We ran r2SCAN on titanium vanadium carbide (Ti<sub>5</sub>VC<sub>3</sub>) (C2/m, No. 12) and found that its states at the Fermi level is 0.57 per eV per atom. We ran r2SCAN shifted to the HSE06 gap on calcium neptunium oxide (Ca<sub>2</sub>NpO<sub>4</sub>) (Pbam, No. 55) and found that its refractive index at long wavelengths is 1.91, its electronic permittivity is 3.66, its refractive index at 589 nm is 1.94, its birefringence at long wavelengths is 0.045, its birefringence at 589 nm is 0.052 and its Abbe number is 39.